{"formula": "Mo", "sg": "#229", "case": "Ca_Mo", "xc": "LAK + defect scattering theory", "Δρ0/c in the dilute limit [μΩ cm per at.%]": 4.87}